DFT results

Within DD-RSH-CAM with spin-orbit coupling, HgInGaSnP4 (I-4) is found to have an offset of the lowest direct gap above the band gap calculated with DD-RSH-CAM of 0.00 eV.